Computed values

formula	symmetry	system	experiment	method	result
cubic RhAsO	P2$_{1}$3	-	-	r²SCAN+rVV10	density 8.13 g/cm³; energy above competing phases -50 meV/atom; cohesive energy 4.88 eV/atom
NiZn	Cmmm	-	-	DFT-r2SCAN	density 8.88 g/cm³; cohesive energy 3.28 eV/atom; states at Fermi level 0.451 per eV per atom
cementite-type Cr$_{3}$C	-	-	-	DFT-r2SCAN	density 7.16 g/cm³; energy above competing phases 113 meV/atom; cohesive energy 4.41 eV/atom; states at Fermi level 0.60 per eV per atom
Sr2Ca3Ga5Si5	P-6m2	-	-	r²SCAN+rVV10	density 3.92 g/cm³; energy above competing phases 1 meV/atom; cohesive energy 3.87 eV/atom; states at Fermi level 0.39 per eV per atom
rhombohedral HBO$_{2}$	R3	-	HBO2 (cubic, P-43n): density = 2.487 g/cm³ (single crystal)	r²SCAN+rVV10	density 2.50 g/cm³; energy above competing phases 22 meV/atom; cohesive energy 5.60 eV/atom
cubic NaTaO3	Pm-3m	-	NaTaO3 (Pnma): density = 7.127 g/cm³ (single crystal)	DFT-r2SCAN	density 6.82 g/cm³; energy above competing phases 15 meV/atom
KAgZnAs4	I-4m2	-	-	r²SCAN+rVV10	density 4.79 g/cm³; energy above competing phases 171 meV/atom; cohesive energy 2.69 eV/atom; states at Fermi level 0.24 per eV per atom
tetragonal Ag$_{2}$WS$_{4}$	I$\bar{4}$2m	-	-	DFT-r2SCAN	density 4.91 g/cm³; energy above competing phases 63 meV/atom; cohesive energy 4.03 eV/atom
trigonal ordered Ta$_{0.5}$Nb$_{0.5}$SCl	P3m1	-	-	vdW-DF-cx	density 5.96 g/cm³; energy above competing phases 29 meV/atom
orthorhombic Zr$_{2}$Se$_{3}$	Immm	-	-	r²SCAN+D4	density 6.08 g/cm³; states at Fermi level 0.452 per eV per atom
delafossite AgFeO2	R-3m	-	density = 6.39 g/cm³ (delafossite, single crystal, Berman balance in toluene)	r²SCAN+rVV10	density 6.65 g/cm³; energy above competing phases 1 meV/atom; cohesive energy 4.59 eV/atom
orthorhombic AlHS$_{2}$	Pmn2$_{1}$	-	-	DFT-r2SCAN	density 1.96 g/cm³; cohesive energy 3.77 eV/atom
NdRh3P	P4mm	-	-	DFT-r2SCAN	density 9.45 g/cm³; energy above competing phases -40 meV/atom; states at Fermi level 0.52 per eV per atom
orthorhombic CuAuS	Cmme	-	-	DFT-r2SCAN	density 7.77 g/cm³; energy above competing phases 59 meV/atom; cohesive energy 3.56 eV/atom
cubic YbAs	Fm$\bar{3}$m	-	density = 8520 kg/m³ (NaCl structure, single crystal, X-ray lattice constants)	r²SCAN+rVV10	density 8.68 g/cm³; energy above competing phases -52 meV/atom; cohesive energy 4.08 eV/atom; states at Fermi level 2.27 per eV per atom
tetragonal H$_{2}$O	P4$_{2}$nm	-	H2O (ice, P63/mmc): density = 917 kg/m³ (273 K), cohesive energy = 977.22 kJ/mol (270 K, enthalpy of atomisation from thermochemical data)	r²SCAN+rVV10	density 1.64 g/cm³; energy above competing phases 6 meV/atom; cohesive energy 3.57 eV/atom
trigonal ScZr$_{3}$TiSi$_{3}$	P$\bar{3}$1m	-	-	DFT-r2SCAN	density 5.10 g/cm³; energy above competing phases 25 meV/atom; cohesive energy 5.83 eV/atom; states at Fermi level 0.41 per eV per atom
(AsI3)(PI3)	R3	-	-	r²SCAN+rVV10	density 4.51 g/cm³; energy above competing phases 27 meV/atom; cohesive energy 2.02 eV/atom
tetragonal LiZr$_{5}$Te$_{4}$	I$\bar{4}$	-	-	r²SCAN+rVV10	density 6.98 g/cm³; energy above competing phases 19 meV/atom; cohesive energy 5.09 eV/atom; states at Fermi level 0.35 per eV per atom
ZrV2O6F2	P-3m1	-	-	DFT-r2SCAN	density 3.05 g/cm³; energy above competing phases 32 meV/atom; cohesive energy 6.07 eV/atom
cubic BAsO$_{3}$	P2$_{1}$3	-	-	DFT-r2SCAN	density 1.98 g/cm³; energy above competing phases 13 meV/atom; cohesive energy 5.41 eV/atom
Y3Tc2Si3	Cmcm	-	-	DFT-r2SCAN	density 5.77 g/cm³; energy above competing phases 13 meV/atom; cohesive energy 5.61 eV/atom; states at Fermi level 0.73 per eV per atom
tetragonal TaNb$_{4}$Te$_{4}$	I4/m	spin-restricted	-	DFT-r2SCAN	density 8.86 g/cm³; cohesive energy 5.17 eV/atom; states at Fermi level 0.513 per eV per atom
hexagonal FeRuOs$_{4}$	P$\bar{6}$m2	-	-	DFT-r2SCAN	density 18.63 g/cm³; energy above competing phases 63 meV/atom; cohesive energy 7.18 eV/atom; states at Fermi level 0.59 per eV per atom